First-principles data

With rev-vdW-DF2, we obtain for CHCHCHC adsorbed on Si-terminated Mo3Si(110) a d$_{min}$(C–Si), adsorbate C to surface Si of 1.86 angstrom, a d$_{min}$(C–Mo), adsorbate C to surface Mo of 2.15 angstrom, a longest carbon-carbon bond length in the adsorbate of 1.44 angstrom and a C–H bond length in the adsorbate of 1.10 angstrom.
Calculations on the gas-phase ion-pair formation e⁻ + SnH3Cl → SnH2Cl⁺ + H⁻ + e⁻ with CCSD(T)//ωB97X-D3(BJ) (remark: not checked against measurements) yield a thermodynamic energy threshold E$_{thr}$ at 0 K of 10.29 eV.
Calculations on dissociative electron attachment to gas-phase ZnCl(O$_{2}$CH) yielding Cl⁻ and Zn(O$_{2}$CH) with CCSD(T)//ωB97X-D3(BJ) (remark: not checked against measurements) yield a thermodynamic energy threshold E$_{thr}$ at 0 K of 0.96 eV.
Calculations on an arsenic atom occupying a silicon lattice site next to a carbon vacancy in 4H-SiC (4H polytype, charge +1, on the C site with 4 Si at 1.88 to 1.90 Å and the Si site with 4 C at 1.89 to 1.90 Å, atom: Si with 3 C at 1.85 to 1.89 Å, 1.9 Å from the defect) with r2SCAN ΔSCF (remark: such values missed their lab check; the frozen core may make Si's shifts 10 to 20% too large) yield a ΔE$_{B}$(Si 2p) relative to the same site in the perfect lattice of 0.22 eV, a Si 2p binding energy minus its site-averaged value in the defect-free lattice of 0.20 eV, a Si 2p BE shift due to initial-state effects, relative to the same lattice site in the pristine bulk of 0.89 eV and a final-state term of the Si 2p CLS (referenced to the equivalent site in the defect-free bulk) of -0.67 eV.
Calculations on a substitutional indium impurity in Si-I (q = -1, without phonon-carrier scattering) with PBEsol (partly with r2SCAN force constants) + T-matrix and Boltzmann transport (remark: the same calculation in r2SCAN missed its lab check on dopants that give free carriers) yield a κ$_{lat}$(300 K) at a defect concentration of 1×10¹⁷ cm⁻³ of 130 W/(m K), a κ$_{L}$ at room temperature with 1 × 10¹⁸ defects/cm³ of 125 W/(m K), a lattice thermal conductivity at room temperature for a defect concentration of 1 × 10¹⁹ cm⁻³ of 106 W/(m K), a κ$_{L}$ at room temperature with 1 × 10²⁰ defects/cm³ of 61.6 W/(m K) and a k$_{L}$ (300 K, defect conc. 1e21 cm⁻³) of 22.3 W/(m K).
With RPBE//rev-vdW-DF2, we obtain for the dissociation of adsorbed CO$_{2}$ into adsorbed CO and O on Pt(111) an apparent activation energy relative to the gas-phase reactant of 1.77 eV.
Calculations on an O atom (bonded to 3 In at 2.08 to 2.19 Å) in amorphous In-Ga-Zn oxide (In:Ga:Zn = 10:1:1) (defect-free, quenched sample 3) with HSE06 on r2SCAN geometries (remark: such values missed their lab check; a learned potential made the glass) yield a C_Q(¹⁷O) of 6.10 MHz.
With HSE06, we obtain for wurtzite AlN with Be on 8.33% of the cation sites and Sn on 8.33% of the cation sites (stress-free, one quasi-random Al40Be4Sn4N48 cell, single domain) (remark: the same calculation in r2SCAN+rVV10 missed its lab check) a piezoelectric tensor component d$_{33}$ of 6.1 pm/V, a piezoelectric tensor component d$_{31}$ of -2.4 pm/V, a piezoelectric tensor component d$_{15}$ of -2.7 pm/V and a film piezoelectric modulus d33,f under substrate clamping, along c of 4.56 pm/V.
With harmonic transition-state theory on rev-vdW-DF2, we obtain for Mo(NH)(PF$_{3}$)_ads → Mo(NH)_ads + PF$_{3}$_ads on Mo$_{2}$N(001) (β phase, Mo/N surface termination) (remark: this method missed its lab check on barriers; an earlier saddle may be higher; no saddle was found on the path; further bonds break past the saddle) a log10 of the forward rate constant in s⁻¹ at 200 °C of 6.7, a log10 of the forward rate constant in s⁻¹ at 300 °C of 8.0 and a log10 of the forward rate constant in s⁻¹ at 400 °C of 8.9.
Calculations on an O atom (bonded to 2 Ga and 1 Zn at 1.83 to 1.94 Å) (the lower in coupling of 2 such) in amorphous In-Ga-Zn-O (In:Ga:Zn = 3:1:2) (sample 4, generated by quenching, no defect introduced) with r2SCAN (remark: such values missed their lab check; a learned potential made the glass) yield a C_Q(¹⁷O) of 4.89 MHz and a η$_{Q}$ of 0.43.
With transition-state theory on rev-vdW-DF2//r2SCAN+rVV10, we obtain for the reaction [C2H3O2]* + Hf(OiPr)4 → OiPr* + [C2H3O2]Hf(OiPr)3 (Hf(OiPr)4 = tetraisopropoxohafnium) at a full inhibitor layer of acetic acid (bound by AcOH + NH2* → C2H3O2* + NH3; 4.3 per nm²) on a-Si$_{3}$N$_{4}$ with 4.3 NH$_{2}$/nm² and 4.3 NH/nm² (1.16 nm² supercell, gas pressure 10 Pa) (remark: not checked against measurements; crowded by its periodic images; its edge-sharing tetrahedra may be unusually reactive; one patch of a glass that a learned potential made; the slab has a lower form; with estimated vibrations) a log10(r$_{net}$ / s⁻¹) per site at 150 °C, competing reactions neglected of -28.0, a log10(r$_{net}$ / s⁻¹) per site at 250 °C, competing reactions neglected of -24.0 and a log10(r$_{net}$ / s⁻¹) per site at 350 °C, competing reactions neglected of -21.2.
Calculations on the gas-phase dissociation GaMe2(dmp) → GaMe2 + dmp (dmp: 3-dimethylaminopropyl) with PBE0-D3(BJ)//ωB97X-D3(BJ) (remark: not checked against measurements) yield a bond dissociation energy D_0 of 3.67 eV.
Calculations on a surface Cu atom (bonded to 9 Cu, and to Mo of the adsorbate; 0.1 Å below the adsorbate-free surface's top heavy atom) beside reacted MoOCl4 (split into Cl3MoO (on Cu) and Cl (on Cu)) on bare Cu(111) (coverage 1.14 per nm²) with r2SCAN on r2SCAN+rVV10 geometries (remark: other products may be lower) yield a Bader effective charge of copper in the ground state of -0.17 e and a Bader charge of Cu with the core hole (hole charge included) of 0.32 e.
Calculations on CH$_{2}$CCHC on Co/Si-terminated CoSi(100) with 13.7 preadsorbed Si atoms per nm² (lateral cell area: 1.17 nm²) with RPBE//rev-vdW-DF2 (remark: the same calculation in rev-vdW-DF2 missed its lab check on clean surfaces) yield an energy of formation from CH$_{4}$(g) and H$_{2}$(g) of 5.79 eV and an adsorption energy difference from the bare surface (positive if weaker) of -0.35 eV.
Calculations on Rh on Ga's site in wurtzite GaN in P63mc (net spin 1 μB at charge +1 and 2 μB at charge 0) with r2SCAN (remark: such values missed their lab check) yield an E$_{rel}$ (q = +1, from the q = 0 geometry) of 0.50 eV, a S (q = +1, from the q = 0 geometry) of 11, an effective phonon energy at charge +1, +1/0 configuration coordinate of 40 meV, an E$_{rel}$ (q = 0, from the q = +1 geometry) of 0.54 eV, a S (q = 0, from the q = +1 geometry) of 11 and an effective phonon energy at charge 0, +1/0 configuration coordinate of 41 meV.
Calculations on LuNi2 Laves phase in Fd-3m (r2SCAN structure) with r2SCAN + Boltzmann transport with a constant mean free path (remark: this method missed its lab check; the bands' parts of the mean Hall coefficient nearly cancel, so unequal scattering could change even its sign) yield an apparent carrier density 1/(e·abs(⟨R$_{H}$⟩)) at 295 K of 5.44 ×10²² cm⁻³ and a μ$_{H}$/λ at 295 K (mean free path λ in nm) of 0.747 cm² V⁻¹ s⁻¹.
Calculations on the aqueous equilibrium [CeF3(H2O)3] + F⁻ + H2O ⇌ [CeF4(H2O)4]⁻ with PBE0-D3(BJ)/SMD//B3LYP-D4 with 12 explicit outer waters (remark: the same calculation in ωB97M-V/SMD missed its lab check; the method's mean absolute error on like measurements is 2.2 log units) yield a decadic logarithm of the complexation constant at 25 °C of -1.3.
Calculations on the gas-phase reaction Hf(MeCp)2(CH3)2 + Si(O)(OSiH3)2 → Hf(OSi(CH3)(OSiH3)2)(MeCp)2(CH3) (second reactant: a molecular model of a silanone, which is an Si=O; surface modeled: silica) with r2SCAN-D4//ωB97X-D3(BJ) (remark: not checked against measurements) yield a reaction enthalpy ΔH$_{r}$ (298 K) of -396.8 kJ/mol.
Calculations on a TiC(001)/P4mm-KNbO$_{3}$(001)/TiC(001) capacitor under short-circuit boundary conditions (17 cation planes thick, ending in NbO2, rock-salt TiC strained to fit the film, abrupt single-domain model, at the interface that the polarization points toward) with r2SCAN+rVV10 (remark: not checked against measurements; the electrode is strained by up to 8.1%) yield a number of contacts from film Nb to electrode C, normalized by interface area of 6.3 per nm², a closest Nb(film)···C(electrode) contact of 2.14 angstrom, a mean contact distance d(Nb_film–C_electrode) of 2.14 angstrom, a number of contacts from film O to electrode Ti, normalized by interface area of 12.7 per nm², a closest O(film)···Ti(electrode) contact of 2.22 angstrom and a mean contact distance d(O_film–Ti_electrode) of 2.22 angstrom.
Calculations on the band of the antisymmetric Hf-O stretch of O bonded to three Hf (mixed with the skeletal bend at Hf bonded to Cl and six O; one mode per cell) at the reacting site after the step O-H* + HfCl4 → O-HfCl3* + HCl on hydroxylated (-111) face of monoclinic-phase HfO$_{2}$ with singly coordinated OH at 2.3 nm⁻² and bridging OH at 2.3 nm⁻² (A$_{cell}$ = 1.3 nm²) with rev-vdW-DF2 (remark: the product may have lower forms) yield a d$_{avg}$ of the bonds involved in the stretching mode of 2.030 angstrom.
With r2SCAN+rVV10, we obtain for SF$_{4}$ adsorbate on the clean (110) surface of tungsten (coverage 0.88 per nm², reacted: split into S (on W) and 4 × F (on W), 4 S-F bonds opened) (remark: this method missed its lab check; other products may be lower) an energy change on reactive adsorption of the gas-phase molecule (negative if exothermic) of -11.86 eV.
Calculations on the reaction cyclo[CH(SiCl)CHCHCHCH]* → cyclo[CH(Si)CHCHCHCH]* + Cl* on Mo/Si-terminated tetragonal MoSi2(110) with harmonic transition-state theory on rev-vdW-DF2 (remark: this method missed its lab check on barriers; the saddle is mainly another motion than the bond's breaking) yield a log10 of the forward rate constant in s⁻¹ at 200 °C of 6.8, a log10 of the forward rate constant in s⁻¹ at 300 °C of 8.1, a log10 of the forward rate constant in s⁻¹ at 400 °C of 8.9 and a log10 k$_{b}$ (s⁻¹ per site, unit coverages) at 300 °C of 8.7.
Calculations on CH$_{2}$CHCCH adsorbed on the Al-terminated Al$_{3}$Ta(110) surface with detailed balance with unit sticking on rev-vdW-DF2 (remark: this method missed its lab check on binding energies) yield a common logarithm of the desorption rate coefficient k$_{des}$ in s⁻¹ at 200 °C of -3.3, a common logarithm of the desorption rate coefficient k$_{des}$ in s⁻¹ at 300 °C of 0.6 and a common logarithm of the desorption rate coefficient k$_{des}$ in s⁻¹ at 400 °C of 3.4.
With harmonic transition-state theory on rev-vdW-DF2, we obtain for the dissociation of adsorbed CH$_{3}$C(O)CCHC(CCH)CH(CH)CH$_{2}$ into adsorbed CH$_{3}$C(O)CCHC(CCH)CH(C)CH$_{2}$ and H on Ru(10-15) (remark: this method missed its lab check on barriers) a log10 of the forward rate constant in s⁻¹ at 200 °C of 9.9, a log10 of the forward rate constant in s⁻¹ at 300 °C of 10.6, a log10 of the forward rate constant in s⁻¹ at 400 °C of 11.0 and a log10 k$_{b}$ (s⁻¹ per site, unit coverages) at 300 °C of 8.0.